{"formula": "isolated neutral C–F atom pair", "case": "different orbitals for different spins, lowest state found", "xc": "scalar-relativistic ωB97M-V", "remark": "unlike r2SCAN's", "N_α − N_β at R = 0.05 Å": 1, "N_α − N_β at R = 0.15 Å": 1}
{"formula": "isolated neutral Si–Rh atom pair", "case": "different orbitals for different spins, lowest state found", "xc": "scalar-relativistic LDA", "remark": "unlike r2SCAN's", "N_α − N_β at R = 0.7 Å": 1}
{"formula": "isolated neutral Zn–Sr atom pair", "case": "different orbitals for different spins, lowest state found", "xc": "scalar-relativistic CCSD(T)", "remark": "unlike r2SCAN's", "N_α − N_β at R = 2.4 Å": 0.00, "N_α − N_β at R = 2.6 Å": 0.00}
{"formula": "isolated neutral Ti–Ru atom pair", "case": "different orbitals for different spins, lowest state found", "xc": "scalar-relativistic ωB97M-V", "remark": "unlike r2SCAN's", "N_α − N_β at R = 0.45 Å": 2, "N_α − N_β at R = 0.5 Å": 2}
{"formula": "isolated neutral Ar–V atom pair", "case": "different orbitals for different spins, lowest state found", "xc": "scalar-relativistic r2SCAN", "N_α − N_β at R = 0.5 Å": 1, "N_α − N_β at R = 0.6 Å": 1, "N_α − N_β at R = 0.7 Å": 1, "N_α − N_β at R = 0.8 Å": 3, "N_α − N_β at R = 0.9 Å": 3, "N_α − N_β at R = 1 Å": 5}
{"formula": "isolated neutral Br–Bi atom pair", "case": "different orbitals for different spins, lowest state found", "xc": "scalar-relativistic ωB97M-V", "remark": "unlike r2SCAN's", "N_α − N_β at R = 0.4 Å": 2}
{"formula": "isolated neutral P–Cu atom pair", "case": "different orbitals for different spins, lowest state found", "xc": "scalar-relativistic CCSD(T)", "remark": "unlike r2SCAN's", "N_α − N_β at R = 0.8 Å": 0.00}
{"formula": "isolated neutral Mn–Ir atom pair", "case": "different orbitals for different spins, lowest state found", "xc": "scalar-relativistic MP2", "remark": "unlike r2SCAN's", "N_α − N_β at R = 1.5 Å": 0.00, "N_α − N_β at R = 1.6 Å": 0.00}
{"formula": "isolated neutral Ca–Ba atom pair", "case": "different orbitals for different spins, lowest state found", "xc": "scalar-relativistic Hartree-Fock", "remark": "unlike r2SCAN's", "N_α − N_β at R = 0.3 Å": 2, "N_α − N_β at R = 0.35 Å": 4, "N_α − N_β at R = 0.4 Å": 0.00, "N_α − N_β at R = 3.25 Å": 0.00}
{"formula": "an isolated pair of neutral Pd and Cd atoms", "case": "lowest electronic state found, spin-unrestricted", "xc": "scalar-relativistic LDA", "remark": "unlike r2SCAN's", "N_α − N_β at R = 0.4 Å": 4, "N_α − N_β at R = 1.2 Å": 0.00}
{"formula": "isolated neutral Co–Sn atom pair", "case": "different orbitals for different spins, lowest state found", "xc": "scalar-relativistic Hartree-Fock", "remark": "unlike r2SCAN's", "N_α − N_β at R = 0.6 Å": 3, "N_α − N_β at R = 1.2 Å": 3, "N_α − N_β at R = 1.3 Å": 5, "N_α − N_β at R = 1.4 Å": 5, "N_α − N_β at R = 1.5 Å": 5, "N_α − N_β at R = 1.6 Å": 5}
{"formula": "isolated neutral Mn–Cs atom pair", "case": "different orbitals for different spins, lowest state found", "xc": "scalar-relativistic r2SCAN", "remark": "spin-contaminated, so the true ground state's may differ", "N_α − N_β at R = 2.8 Å": 4, "N_α − N_β at R = 3 Å": 4, "N_α − N_β at R = 3.25 Å": 4}
{"formula": "isolated neutral B–In atom pair", "case": "different orbitals for different spins, lowest state found", "xc": "scalar-relativistic ωB97M-V", "remark": "unlike r2SCAN's", "N_α − N_β at R = 0.35 Å": 0.00}
{"formula": "an isolated pair of neutral Tc and Ag atoms", "case": "lowest electronic state found, spin-unrestricted", "xc": "scalar-relativistic ωB97M-V", "remark": "unlike r2SCAN's", "N_α − N_β at R = 1.5 Å": 2}
{"formula": "isolated neutral K–I atom pair", "case": "different orbitals for different spins, lowest state found", "xc": "scalar-relativistic r2SCAN", "N_α − N_β at R = 0.25 Å": 2, "N_α − N_β at R = 0.35 Å": 0.00, "N_α − N_β at R = 0.4 Å": 0.00, "N_α − N_β at R = 0.45 Å": 0.00, "N_α − N_β at R = 0.5 Å": 2, "N_α − N_β at R = 0.6 Å": 2}
{"formula": "isolated neutral I–Tl atom pair", "case": "different orbitals for different spins, lowest state found", "xc": "scalar-relativistic LDA", "remark": "unlike r2SCAN's", "N_α − N_β at R = 0.45 Å": 2, "N_α − N_β at R = 0.8 Å": 2}